Cu2SiTe3 (Cc), Si on Cu's site, site 4a at 0.01 0.25 0.5 | hybrid DFT (HSE06) (remark: further charges may be stable) | transition level above valence band (+1/-1) 0.58 eV | transition level below conduction band (+1/-1) 0.29 eV
tetragonal ZnGeAs$_{2}$(100)/tetragonal ZnSnAs$_{2}$(100) heterojunction, coincidence cell 3 | r²SCAN+rVV10 with dielectric-dependent hybrid r²SCAN band edges (remark: not checked against measurements) | valence offset (film less substrate) -0.02 eV | conduction offset (film less substrate) 0.33 eV
HgCa$_{2}$F$_{6}$ (Immm, no. 71) | DFT (r2SCAN) | quadrupole coupling size (Hg) 9.04 MHz | highest NQR line (Hg) 4.68 MHz
Sr3Ca3SnS8 (R-3m), holes | HSE06 + spin-orbit coupling | highest power factor over relaxation time (with a coefficient of at least 100 microvolt per K, 300 K) 11 ×10¹⁰ W/(m K² s)
FeTaZr (Imma, no. 74) | r²SCAN + spin-orbit coupling | orbital moments (spins along b, Zr) -0.003 μB | orbital moments (spins along c, Zr) -0.014 μB | orbital moments (spins along c, Fe) 0.034 μB
ordered Hg$_{0.5}$Cd$_{0.5}$Se (Pmn2$_{1}$, no. 31) | r²SCAN+rVV10 | field gradient Vzz (Hg) -1.07 ×10²¹ V/m² | field gradient's asymmetry (Hg) 0.70 | quadrupole coupling size (Hg) 10.0 MHz | highest NQR line (Hg) 5.40 MHz
PuTl$_{2}$Li$_{2}$Se$_{4}$ (C2/m, no. 12) | r²SCAN+rVV10 | mean Bader basin volume (Li) 3.6 Å³ | mean Bader basin volume (Tl) 30.9 Å³ | mean Bader basin volume (Pu) 20.0 Å³ | mean Bader basin volume (Se) 34.9 Å³
Hf$_{5}$Ba$_{6}$S$_{16}$ (I4/mmm, no. 139), n-type carriers | r²SCAN + spin-orbit coupling (remark: The undoped crystal's own electrons and holes change the coefficient by 10 μV/K or more up to 10¹⁸ per cm³ at 900 K, and the second set's often at heavier doping and lower temperature too. Those values hang on the gap, and on giving electrons and holes the same relaxation time. r2SCAN usually makes a gap too narrow. HSE06 gives these bands a gap of 1.32 eV) | highest power factor over relaxation time (300 K) 4.1 ×10¹⁰ W/(m K² s) | highest power factor over relaxation time (600 K) 13 ×10¹⁰ W/(m K² s) | highest power factor over relaxation time (900 K) 25 ×10¹⁰ W/(m K² s)
Ce$_{2}$GeNbN$_{5}$ (Cmc2$_{1}$, no. 36) | DFT (r2SCAN) | field gradient Vzz (Ge) 7.72 ×10²¹ V/m² | field gradient's asymmetry (Ge) 0.21 | quadrupole coupling size (Ge) 36.6 MHz | highest NQR line (Ge) 6.07 MHz | field gradient Vzz (Nb) 5.00 ×10²¹ V/m² | field gradient's asymmetry (Nb) 0.05
Ir$_{4}$Co$_{3}$Fe$_{2}$ (C2/m, no. 12) | r²SCAN + spin-orbit coupling | magnetic anisotropy constant 0.095 MJ/m³ | magnetic anisotropy energy 0.014 meV per magnetic atom
Be4Te3Se (P-4m2) | r²SCAN + spin-orbit coupling | undoped Seebeck coefficient (a, 900 K) -227 μV/K | undoped Seebeck coefficient (c, 900 K) 151 μV/K
MnVTi (Imma, no. 74) | r²SCAN + spin-orbit coupling | magnetic anisotropy constant 0.27 MJ/m³ | magnetic anisotropy energy 0.036 meV per magnetic atom
CuRb$_{4}$Si$_{2}$O$_{7}$ (P$\bar{1}$, no. 2), T/K = 300 | DFT (r2SCAN) | median lifetime (heat carriers) 2.7 ps
Cr$_{3}$Co$_{3}$Te$_{2}$O$_{16}$ (Cm, no. 8) | r²SCAN+U | volume 10.7 Å³/atom
Cd$_{5}$OS$_{4}$ (I$\bar{4}$m2, no. 119), N atom occupying a S lattice site, Wyckoff position 4f (0, 0.5, 0.66) | hybrid DFT (HSE06) | transition level above valence band (0/-1) 0.75 eV | transition level below conduction band (0/-1) 0.99 eV
Al$_{5}$Co$_{4}$Cr (P4/mmm, no. 123) | r²SCAN + spin-orbit coupling | orbital moments (spins along c, Cr) -0.007 μB | orbital moments (spins along a, Cr) -0.011 μB
Ti3Sn7O20 (Cmmm), Cr on Sn's site, site 4l at 0 0.5 0.1, in the growth that favours it most | r²SCAN with HSE06 band edges | formation energy with Fermi level at valence band top (charge +1) -0.50 eV | formation energy with Fermi level at valence band top (charge 0) 0.72 eV
KFeVS3 (P21/m) | hybrid DFT (HSE06) | computed least direct gap 1.71 eV
Cs6Cl5 (C2/m) | r²SCAN+rVV10 | electrons per atom (filled shells, Cs 5p) 6.0 | band centre from the valence band top (filled shells, Cs 5p) -10.58 eV | electrons per atom (filled shells, Cl 3p) 5.8 | band centre from the valence band top (filled shells, Cl 3p) -4.98 eV
Y₂MnGe₂ (C2/m) | r²SCAN + spin-orbit coupling | magnetic anisotropy constant 0.0033 MJ/m³ | magnetic anisotropy energy 0.0022 meV per magnetic atom
Zr2TiZn2 (Cmmm) | DFT (r2SCAN) | Curie Weiss temperature -95 K
CuAlCr4Te8 (F-43m) | r²SCAN + spin-orbit coupling | orbital moments (spins along c, Cr) 0.021 μB | orbital moments (spins along a, Cr) 0.021 μB
Zn$_{2}$HgO$_{3}$ (Fdd2, no. 43) | DFT (r2SCAN) | rms displacement at 298 K (O, a) 0.109 Å | rms displacement at 298 K (O, b) 0.105 Å | rms displacement at 298 K (O, c) 0.108 Å
Pt$_{5}$Rh$_{6}$Co (Immm, no. 71) | r²SCAN + spin-orbit coupling | magnetic anisotropy constant 0.51 MJ/m³ | magnetic anisotropy energy 0.55 meV per magnetic atom | magnetic anisotropy field 3.1 T | magnetic hardness parameter 1.91 | bound on the energy product 35 kJ/m³
Ca2CoPt4Ge3 (P-4m2) | DFT (r2SCAN) | field gradient's asymmetry (Ca) 0.36 | field gradient Vzz (Co) -1.30 ×10²¹ V/m² | field gradient's asymmetry (Co) 0.00
Im-3m Ta(110) on I4mm Pb2ZrTiO6(110) [perovskite (100)] | r²SCAN+rVV10 with HSE06 band edges (remark: this method failed a lab check: a barrier's change between two metals on one substrate) | electron barrier 0.03 eV | hole barrier 3.09 eV
In$_{2}$SrN$_{2}$ (P6$_{3}$/mmc, no. 194), valence-band holes | r²SCAN + spin-orbit coupling (remark: The undoped crystal's own electrons and holes change the coefficient by 10 μV/K or more up to 10¹⁹ per cm³ at 900 K, and the second set's often at heavier doping and lower temperature too. Those values hang on the gap, and on giving electrons and holes the same relaxation time. r2SCAN usually makes a gap too narrow. HSE06 gives these bands a gap of 1.12 eV) | Seebeck coefficient at 600 K (doping 1e+21 per cm³) 69 μV/K
NiFe$_{2}$Mo (P4/mmm, no. 123) | DFT (r2SCAN) | Curie Weiss temperature 350 K
HfNiIrPt (Pmmm), 193Ir Mössbauer spectrum | DFT (r2SCAN) | quadrupole splitting (Ir) 2.01 mm/s | field gradient Vzz (Ir) 11.5 ×10²¹ V/m² | field gradient's asymmetry (Ir) 0.91
NbFe2Pt3 (P4/mmm) | r²SCAN + spin-orbit coupling | orbital moments (spins along c, Fe) 0.057 μB | orbital moments (spins along a, Fe) 0.059 μB
VCuTlCl$_{5}$ (C2/c, no. 15) | r²SCAN + spin-orbit coupling | magnetic anisotropy constant 0.055 MJ/m³ | magnetic anisotropy energy 0.065 meV per magnetic atom
Ba2RhPtSn4 (Amm2) | DFT (r2SCAN) | field gradient's asymmetry (Rh) 0.45 | field gradient Vzz (Pt) 10.0 ×10²¹ V/m² | field gradient's asymmetry (Pt) 0.94